| compound | functional | remark | result |
|---|---|---|---|
| reaction Ta(N(CH3)2)(NH2)* + H* → Ta(NH2)* + HN(CH3)2* on N-terminated ε-TaN(10-11) | harmonic transition-state theory on rev-vdW-DF2 | this method missed its lab check on barriers | log10 of the forward rate constant in s⁻¹ at 200 °C, per site at unit coverages -11.3; log10 of the forward rate constant in s⁻¹ at 300 °C, per site at unit coverages -7.0; log10 of the forward rate constant in s⁻¹ at 400 °C, per site at unit coverages -4.0; log10 of the backward rate constant in site⁻¹ s⁻¹ at 300 °C and unit coverages 2.9 |
| surface reaction CH₃CHCH(a) → CH₃CCH(a) + H(a) on the Si termination of hexagonal MoSi₂(101̄1) | harmonic transition-state theory on r2SCAN+rVV10//rev-vdW-DF2 | the same calculation in rev-vdW-DF2 missed its lab check on barriers | lg(k_fwd/s⁻¹) at 200 °C 5.4; lg(k_fwd/s⁻¹) at 300 °C 6.7; lg(k_fwd/s⁻¹) at 400 °C 7.6; log10 of the backward rate constant in site⁻¹ s⁻¹ at 300 °C and unit coverages 3.7 |